Computed values

crystal  space group  case  functional  result
Ta₂TiWCo₈  P-4m2  at 6 GPa  GGA-PBEsol  theoretical band-gap energy 0.00 eV
Ti3AlN  Pm-3m  +1.2% uniaxial strain along [001]  MACE-MPA-0 (machine-learned potential)  V/N 14.1 A^3/atom
BaSrPbF₆  Imm2  -  r²SCAN  theoretical band-gap energy 5.40 eV
InGaB2N4  P3m1  -  HSE  theoretical band-gap energy 1.91 eV